Computed values

Task: estimate the r²SCAN+rVV10 result for a free-standing (001) film of 6 cation layers cut from antipolar orthorhombic (Pbca) Hf0.5Zr0.5O2 (indexed on a 10.0 × 5.2 × 5.1 Å cell, Hf and Zr in alternate planes, bare, doped with 1 Ti for Hf per 53 Å² cell, dopants in the outermost cation layer) (remark: not checked against measurements).
Answer: dopant formation energy with rutile TiO2 as source and monoclinic HfO2 as sink -0.608 eV per Ti and vacuum-level offset of the doped film minus that of the undoped film (dopant-side face relative to the opposite face) 0.09 eV